Computed values

BaCa2Mg9 in C2/m, Cu substituting for Mg (site 2 of 3), 1 in 27; r2SCAN; density of states within about 0.4 eV of the Fermi level 0.599 states/eV per atom